Calculated properties

crystal  space group  theory  electron band mass [m_0]
MgMoN₂  P6₃mc  DFT-r2SCAN  0.57